{"formula": "CH3(ads) on NiSi2(111) with Si termination", "xc": "detailed balance with unit sticking on r²SCAN+rVV10//rev-vdW-DF2", "remark": "the same calculation in rev-vdW-DF2 missed its lab check on binding energies", "log10 of the thermal desorption rate constant k_des in s⁻¹ at 200 °C": -11.2, "log10 of the thermal desorption rate constant k_des in s⁻¹ at 300 °C": -6.4, "log10 of the thermal desorption rate constant k_des in s⁻¹ at 400 °C": -3.1}
{"formula": "Yb-substituted Pbca ZrO2 (antipolar orthorhombic), Yb/(all cations) = 6.25%, compensating O vacancy site fraction = 1.56%", "case": "stress-free, one quasi-random Zr30Yb2O63 cell", "xc": "DFT-r2SCAN", "remark": "not checked against measurements", "minimum pseudocubic lattice parameter [angstrom]": 5.058, "intermediate axis length of the pseudocubic unit cell [angstrom]": 5.122, "longest pseudocubic lattice parameter [angstrom]": 5.277}
{"formula": "reaction of adsorbed cyclo[CH(O)CHCH2CHCHCH] with adsorbed O to adsorbed cyclo[CCH(O)CHCHCHCH2] and OH on Rh(211)", "xc": "optB88-vdW//rev-vdW-DF2", "remark": "not checked against measurements", "reaction energy for separately adsorbed reactants and products [eV]": -0.31}
{"formula": "monoclinic zirconia", "sg": "P21/c", "case": "Zr-vacancy-assisted migration of Zr-site Sn, path: the lowest for long-range travel along one line, charge -4", "xc": "DFT-HSE06", "remark": "a rival form or path lies close; not checked against measurements", "migration volume (positive if pressure raises the barrier) [Å3]": -0.9, "rate of change of the diffusion barrier with equibiaxial tensile strain in the (001) plane [meV/%]": -75, "dE_m/dε (uniaxial stress ∥ [100], tensile ε > 0) [meV/%]": 8}
{"formula": "CH3C(CH2)CH3 adsorbed on Mo(110)", "xc": "rev-vdW-DF2", "remark": "this method missed its lab check", "Ead (negative = bound) [eV]": -1.60, "E_form using CH4 gas and H2 gas as references [eV]": 1.70}
{"formula": "In-Ga-Zn oxide (amorphous, 1:3:6 metal atomic ratio)", "case": "O atom (bonded to 1 Ga and 2 Zn; 2.64 Å from the defect) at interstitial H (charge +1; as a hydroxyl; nearest metals Zn at 2.4 Å, Zn at 2.5 Å, Zn at 2.7 Å, Ga at 2.9 Å and In at 2.9 Å)", "xc": "LAK on r²SCAN geometries", "remark": "such values missed their lab check; a learned potential made the glass; the sign means little, as η is near 1", "¹⁷O quadrupole coupling constant (C_Q) [MHz]": -2.67}
{"formula": "amorphous InGaZnO4 quenched at 3 K/ps", "case": "Zn atom (neighbours O at 1.84, 1.88 and 2.01 Å; nearest metal Ga at 3.13 Å; 2.01 Å from the defect) at an O vacancy (charge +1; the missing O was bonded to 1 In, 1 Ga and 1 Zn; nearest metals In at 2.0 Å, Zn at 2.0 Å, Ga at 2.6 Å, Ga at 3.2 Å and In at 3.8 Å)", "xc": "DFT-r2SCAN", "remark": "not checked against measurements; a learned potential made the glass; it may ionize in a larger cell; the isotropic part lacks core polarization; this form is never the stable one in HSE06", "isotropic part of the ⁶⁷Zn hyperfine interaction [MHz]": 41.9, "smallest-magnitude principal component of the zinc-67 hyperfine interaction [MHz]": 38.6, "⁶⁷Zn hyperfine tensor eigenvalue of second-largest magnitude [MHz]": 40.9, "⁶⁷Zn hyperfine coupling Azz (largest-magnitude principal value) [MHz]": 46.2}
{"formula": "In-Ga-Zn oxide (amorphous, 3:1:1 metal atomic ratio)", "case": "O atom (bonded to 4 In; 3.37 Å from the defect) at an O vacancy (charge +2; the missing O was bonded to 4 In; nearest metals In at 2.4 Å, Ga at 2.4 Å, In at 2.6 Å, In at 2.7 Å and In at 2.7 Å)", "xc": "LAK on r²SCAN geometries", "remark": "such values missed their lab check; a learned potential made the glass; the structure isn't a minimum in HSE06", "¹⁷O quadrupole coupling constant (C_Q) [MHz]": -2.47}
{"formula": "single sodium atom on the (100) face of copper", "xc": "r²SCAN+rVV10", "shortest distance to an Cu atom at the transition state of the lowest-barrier hop [angstrom]": 2.72, "adatom z coordinate at the saddle point of the easiest hop, with the clean surface's topmost atom at z = 0 [angstrom]": 2.40, "Bader charge at the saddle point for the most favorable hop [e]": 0.83, "unsigned Hirshfeld spin moment of the adatom in the transition state for the easiest hop [μ_B]": 0.00}
{"formula": "[Ru(H2O)6]³⁺(aq) + C3H10N2(aq) ⇌ [Ru(C3H10N2)(H2O)4]³⁺(aq) + 2 H2O", "case": "ligand, in any protonation state: 1,3-diaminopropane", "xc": "ωB97M-V/SMD//B3LYP-D4 with 12 explicit outer waters", "remark": "this method missed its lab check; the method's mean absolute error on like measurements is 1.8 log units", "log10 of the complex formation constant at 25 °C": 21.4, "standard Gibbs free energy of reaction at 25 °C [kJ mol⁻¹]": -122.3}
{"formula": "clean Si(001)-(2×1) apart from the reaction site", "case": "reaction SnCl3* → SnCl2* + Cl* (decomposition of an adsorbed fragment; the group's Cl moves to a surface Si atom that is three or more bonds from its site, and its Sn atom bonds to a surface Si atom that is three or more bonds from its site) at the two atoms of one dimer (Si-SnCl3 and Si-Cl), 2.36 nm² cell", "xc": "r²SCAN+rVV10", "remark": "the saddle covers only a later part of the step; the surface rearranged as it relaxed", "zero-point-energy correction to the energy barrier from the initial state of the path [eV]": 0.00}
{"formula": "aqueous acid–base equilibrium [TaF(OH)4(H2O)] ⇌ H⁺ + [TaF(OH)5]⁻", "xc": "ωB97M-V/SMD//B3LYP-D4 with no outer waters and a literature proton hydration energy", "remark": "this method missed its lab check; the method's mean absolute error on like measurements is 4.1 log units", "pKa value at 25 °C": 3.5, "standard Gibbs free energy of reaction at 25 °C [kJ mol⁻¹]": 20.0}
{"formula": "Ga-Zn-O in the amorphous phase (Ga:Zn at. ratio 1:2)", "case": "O atom (of a hydroxyl; neighbours Zn at 2.02 Å (which has 4 O), Zn at 2.05 Å (5 O); H at 0.971 Å; 0.97 Å from the defect) at an O vacancy holding two H (charge +2; as one H on metal and a hydroxyl; the missing O was bonded to 1 Ga and 3 Zn; nearest metals Ga at 1.9 Å, Zn at 1.9 Å, Zn at 2.1 Å, Zn at 2.8 Å and Zn at 3.3 Å)", "xc": "LAK on r²SCAN geometries", "remark": "such values missed their lab check; a learned potential made the glass", "¹⁷O quadrupole coupling constant (C_Q) [MHz]": -6.55, "EFG asymmetry parameter η": 0.17}
{"formula": "amorphous Al2O3 with 7.2 OH per nm²", "case": "reaction Mo(CO)6 → Mo(CO)5* + CO at a full inhibitor layer of ethanol (bound by EtOH + OH* → C2H5O* + H2O; 5.4 per nm²), less one molecule per cell,, 1.11 nm² cell", "xc": "rev-vdW-DF2//r²SCAN+rVV10", "remark": "not checked against measurements; an unconfirmed saddle; one patch of a glass that a learned potential made; the slab has a lower form", "ΔETS (vs. separated reactants) [eV]": 2.56, "ΔE‡ (from the adsorbed state) [eV]": 3.22}
{"formula": "gas-phase DI process e⁻ + WCl3(OH) → 2e⁻ + WCl3⁺ + OH", "xc": "B2GP-PLYP-D3(BJ)//ωB97X-D3(BJ)", "remark": "not checked against measurements; a ground state's spin is unsure", "thermochemical reaction threshold ΔE(0 K) [eV]": 12.36}
{"formula": "SiH2Cl2 adsorbed on bare In0.5Ga0.5As(110)", "case": "coverage 0.69 per nm², reacted: split into SiH2Cl (on As) and Cl (on Ga), 1 Si-Cl bond opened", "xc": "HSE06-D3//r²SCAN+rVV10", "remark": "the same calculation in r2SCAN+rVV10 missed its lab check; the alloy is an ordered stand-in; other products may be lower", "reaction energy for chemisorption from the gas, with reaction at the surface (negative = exothermic) [eV]": -1.50}
{"formula": "RhGa3", "sg": "Cmcm", "case": "r2SCAN structure, axes a < c < b", "xc": "LAK", "average carrier speed at the Fermi level [×10⁵ m/s]": 6.56}
{"formula": "Tl11Cd2Rb5", "sg": "Amm2", "case": "r2SCAN structure, axes a < c < b", "xc": "HSE06 + Boltzmann transport with a constant mean free path", "remark": "the same calculation in r2SCAN missed its lab check; it may really have a gap in this method; may not be converged; so anisotropic that a polycrystal's value can lie far from the mean; numerically unsure, as it hardly conducts in one direction", "1/(e·abs(mean RH)) at 295 K [×10²² cm⁻³]": 0.0830}
{"formula": "a-Si3N4 surface bearing 4.3 NH2 groups and 4.3 NH groups per nm²", "case": "reaction C2H3O2* + H* → CH4 + CO2* at a full inhibitor layer of acetic acid (bound by AcOH + NH2* → C2H3O2* + NH3; 4.3 per nm²), 1.16 nm² cell", "xc": "transition-state theory on HSE06-D3(BJ)//r²SCAN+rVV10", "remark": "r2SCAN+rVV10 missed its lab check on layers' densities and losses; its edge-sharing tetrahedra may be unusually reactive; one patch of a glass that a learned potential made; the loss may only thin the layer; the slab has a lower form; with estimated vibrations", "log10(net TOF / s⁻¹) at 150 °C, without competing reactions": -32.8, "log10(net TOF / s⁻¹) at 250 °C, without competing reactions": -24.1, "log10(net TOF / s⁻¹) at 350 °C, without competing reactions": -18.1, "log10(net TOF / s⁻¹) at 450 °C, without competing reactions": -13.7}
{"formula": "monoclinic hafnium oxide", "case": "Co interstitial, net spin 1 μB at charge 0 and 0 μB at charge -1", "xc": "DD-r²SCAN", "remark": "such barriers missed their lab check, and real ones can be far lower", "electron capture barrier Eb (classical, CCD, initial charge state q = 0) [eV]": 0.01, "Marcus activation energy for electron capture by the defect in charge state 0 [eV]": 0.01}
{"formula": "amorphous In-Ga-Zn oxide (In:Ga:Zn = 1:1:4)", "case": "10 O atoms (those within 4 Å of the defect) at interstitial H (charge -1; as H on metal; nearest metals Ga at 1.6 Å, In at 2.2 Å, Zn at 2.5 Å, In at 3.4 Å and Ga at 3.5 Å)", "xc": "DFT-r2SCAN", "remark": "not checked against measurements; a learned potential made the glass; usually not the lowest form at this charge; includes a lasting rearrangement of the glass; without the cell's charged background, about 0.2 eV higher per unit of positive charge", "average O 1s XPS binding-energy shift (initial-state approximation, referenced to the same atoms without the defect) [eV]": -0.03}
{"formula": "vapor-phase conversion of YCl3 and Si2H6 into YHCl2 and SiH3SiH2Cl by exchange of ligands", "xc": "CCSD(T)//ωB97X-D3(BJ)", "remark": "not checked against measurements", "enthalpy change from reactants to products at 298 K [kJ mol⁻¹]": 150.6}
{"formula": "H on S's site in free-standing monolayer 2H-MoS2", "xc": "r²SCAN+rVV10", "remark": "such values missed their lab check", "(+/0) charge transition level above the VBM [eV]": 0.45, "(+/0) charge transition level below the CBM [eV]": 1.31, "(+1/0) charge transition level relative to the vacuum level [eV]": -5.71, "(0/-) charge transition level above the VBM [eV]": 1.43, "(0/-) charge transition level below the CBM [eV]": 0.34, "(0/-1) charge transition level relative to the vacuum level [eV]": -4.73}
{"formula": "gas-phase negative ion formation via e⁻ + BH3 → BH2 + H⁻", "xc": "CCSD(T)//ωB97X-D3(BJ)", "remark": "not checked against measurements", "thermochemical reaction threshold ΔE(0 K) [eV]": 3.75}
{"formula": "oxidation of the Ge–Si bond in Ge(SiH3)(OH)2-SiH3 (a cluster model of SiGe) by aqueous H2O2 in the presence of HCl", "case": "3 further explicit waters, etchant at 1 mol/L, its parts already together, an alternative to the lowest path found, multistep oxidation", "xc": "ωB97M-V/C-PCM//B3LYP-D4", "remark": "this method missed its lab check; ωB97M-V's barriers for Ge and SiGe are far above those from measured etch rates", "Gibbs free energy of activation ΔG‡ at 25 °C for the greatest climb from the reactants or any previously reached minimum [kJ mol⁻¹]": 84.7}
{"formula": "pristine cobalt (0001) substrate", "case": "surface Co atom (bonded to 9 Co, and to N of the adsorbate; 0.2 Å above the adsorbate-free surface's top heavy atom) beside reacted N2O (split into N2 (on Co) and O (on Co)), coverage 1.19 per nm²", "xc": "PBEsol ΔSCF on r²SCAN+rVV10 geometries", "remark": "other products may be lower; about the mean of a spin-split line", "Co 2p3/2 chemical shift referenced to the substrate's own Co 2p3/2 line [eV]": -0.05}
{"formula": "SiGe (F-43m) with B on 6.25% of the Si sites (1.5×10²¹ cm⁻³)", "case": "ordered alloy, periodic array of neutral dopants, at the undoped r2SCAN lattice, no spin-orbit coupling", "xc": "HSE06 on r²SCAN geometries", "remark": "this method missed its lab check", "calculated Δ(EC − EV) of the pristine host with the same density p of jellium-compensated holes [eV]": 0.002, "hole optical effective mass (undoped host, same hole concentration, jellium background) [m0]": 0.348, "unscreened plasma energy of the undoped host at the same hole concentration with a jellium background [eV]": 2.41}
{"formula": "gaseous TaCl3(NMe2)", "case": "name: trichloro(dimethylamido)tantalum", "xc": "ωB97X-D3(BJ)", "highest Hirshfeld spin population among the chlorine atoms": 0.06, "sum of Hirshfeld atomic spin populations over the dimethylamido ligand": 0.04}
{"formula": "α-cristobalite SiO2(101) with 4.9 single silanols per nm²", "case": "loss peak (mostly the O-H stretch of OH bonded to Si) in the infrared difference spectrum (after less before, reacting groups only, field normal to the surface, 20 cm-1 line width) of the step O-H* + SiPh(OMe)3 → O-SiPh(OMe)2* + MeOH, 1.6 nm² cell", "xc": "r²SCAN+rVV10", "remark": "not checked against measurements; the product may have lower forms", "IIR lost per cell (one line of equal height) [km/mol]": 12}
{"formula": "2×1-reconstructed Si0.5Ge0.5(100) surface, one H per dimer atom", "case": "etch step H2O2(g) → H2O (near the surface, with no covalent bond to it) + O (on its neighbour Si and the site's own Ge), with the surface's Si-Ge (the named bond) parted (the first reaction of H2O2 near the Ge-Si dimer bond of (*Ge)2(*SiH)GeH), 1.22 nm² cell", "xc": "r²SCAN+rVV10", "remark": "one random arrangement of the alloy", "O-O interatomic distance at the saddle point, a bond the reaction breaks [angstrom]": 1.70, "lower bound on the imaginary frequency of the transition state [cm-1]": 385}
{"formula": "clean GaP(001)-2×4 with mixed dimers", "case": "reaction P2(g) → P2* (adsorption of a growth species), 2.36 nm² cell", "xc": "rev-vdW-DF2//r²SCAN+rVV10", "remark": "not checked against measurements; a bond of the slab itself opens", "adsorption energy (negative if bound) [eV]": -3.08}
{"formula": "gas-phase atomization of ReS to Re + S", "xc": "B2GP-PLYP-D3(BJ)//ωB97X-D3(BJ)", "remark": "not checked against measurements; a ground state's spin is unsure", "0 K bond dissociation energy [eV]": 3.77}